Bi2SeS2 (space group #62); r2SCAN; atomic volume: 27.1 Å3/atom
Zr3GeTe3 (space group R3m); r²SCAN+rVV10; net magnetic moment μ: 0.00 μ_B/atom
CsWN2 (space group Fd-3m); r²SCANh; crystal density: 6.95 g/cm³
Sr2Ni9Sb (space group #65); r2SCAN (remark: the magnetic order is undecided); net magnetic moment μ: 0.22 μ_B/atom
YCu18Sc17O36 (space group P-3m1); r²SCANh; net magnetic moment μ: 0.00 μ_B/atom
Fe4CoAl5 (space group P4/mmm), (110) surface; r2SCAN; surface energy γ: 2.17 J m⁻²
SrMg2Pd (space group #63), (041) surface; r2SCAN; surface energy γ: 0.70 J m⁻²
BaPdSi (space group #198), hydrogen in an interstitial position; MS2 (remark: in a cell of 12 atoms); interstitial hydrogen binding energy: 0.20 eV; ΔV on adding one H atom: 2.9 Å³